B2GP-PLYP-D3(BJ)//ωB97X-D3(BJ) run on gaseous (SiF3)2O, name: hexafluorodisiloxane finished: vertical ionization energy = 14.66 eV, adiabatic ionization energy = 13.25 eV
PBE0-D3(BJ)//ωB97X-D3(BJ) run on gaseous CF3, name: trifluoromethyl radical (remark: not checked against measurements) finished: vertical ionization energy = 11.20 eV, vertical electron affinity = 0.34 eV, anion vertical detachment energy = 2.81 eV
PBE0-D3(BJ)//ωB97X-D3(BJ) run on gaseous AlH(NH2)2, name: diamidohydridoaluminium finished: vertical ionization energy = 9.09 eV
PBE0-D3(BJ)//ωB97X-D3(BJ) run on gaseous InH(NMe2), name: (dimethylamido)hydridoindium (remark: not checked against measurements) finished: vertical ionization energy = 7.57 eV, adiabatic ionization energy = 6.48 eV, vertical electron affinity = 1.08 eV, adiabatic electron affinity = 1.60 eV, anion vertical detachment energy = 1.85 eV
B2GP-PLYP-D3(BJ)//ωB97X-D3(BJ) run on gaseous InCl(NMe2), name: chloro(dimethylamido)indium (remark: not checked against measurements) finished: vertical ionization energy = 8.41 eV, adiabatic ionization energy (the cation is in loosely held pieces) = 5.28 eV, vertical electron affinity = 1.70 eV, adiabatic electron affinity = 2.51 eV, anion vertical detachment energy = 3.09 eV
r2SCAN-D4//ωB97X-D3(BJ) run on gaseous Si(NCO), name: (isocyanato)silicon (remark: not checked against measurements) finished: vertical ionization energy = 7.25 eV, adiabatic ionization energy = 7.10 eV, vertical electron affinity = 1.28 eV, adiabatic electron affinity = 1.39 eV, anion vertical detachment energy = 1.56 eV
PBE0-D3(BJ)//ωB97X-D3(BJ) run on gaseous Re(NH2), name: amidorhenium (remark: not checked against measurements) finished: vertical ionization energy = 7.02 eV, adiabatic ionization energy = 6.97 eV, vertical electron affinity = 0.56 eV
B2GP-PLYP-D3(BJ)//ωB97X-D3(BJ) run on gaseous PhPO3H2, name: phenylphosphonic acid finished: vertical ionization energy = 9.60 eV